Calculated properties

Crystal	System	Method	Remark	Length of the shortest titanium–silicon bond [angstrom]	Maximum Ti–Si bond length [angstrom]	Titanium–bromine bond distance to the adsorbate [angstrom]	Length of the Ti–Ti bond to the adsorbate [angstrom]
clean C54 TiSi2(001) surface	surface Ti atom (bonded to 8 Si, and to Br and Ti of the adsorbate; level with the adsorbate-free surface's top heavy atom; one of 2 alike) beside intact adsorbed TiBr4, coverage 0.64 per nm²	r2SCAN+rVV10	the thin slab distorts; the surface is metastable, as it has a lower form; partly dissociated, with a bond stretched by over 18%	2.58	2.85	2.58	3.10